Compound, Space group, System, Method, Remark, Result
Ga7 O28 Si8 Tc1, "P2, no. 3", -, DFT (r2SCAN), the magnetic order is undecided, largest atomic moment 1.21 μB; magnetisation 0.05 T; lead of parallel spins over the best other order 0.0 meV per magnetic atom
Ag1 Au1 Ga1 In1 O4, "P2/c, no. 13", -, hybrid DFT (HSE06), -, calculated least direct gap 1.42 eV; calculated band gap with spin-orbit coupling 1.32 eV; density 8.60 g/cm³; energy above competing phases 22 meV/atom
Al3 Mg1 N5 Sn1(101) slab, "C222_1, no. 20", -, DFT (r2SCAN), -, surface energy 2.1 J/m²
Be1 Hg3 Te4, "P-43m, no. 215", -, DFT (r2SCAN), -, electronic permittivity by r2SCAN 11.56
B4 Re3(20-21) slab, "P6_3/mmc, no. 194", -, DFT (r2SCAN), -, surface energy 3.1 J/m²
Al3 C3 Sc1(011) slab, "Pnma, no. 62", -, r2SCAN+rVV10, -, surface energy 2.1 J/m²
Ge6 Ir8 Pb1 Si2 Sr2 Th1, "P4/mmm, no. 123", -, DFT (r2SCAN), -, formation energy -0.7 eV per atom
CuIn4SbF20, P-1, "(001) surface, against: GaN", r2SCAN+rVV10, -, semilocal ionisation energy 11.22 eV; semilocal electron affinity 10.04 eV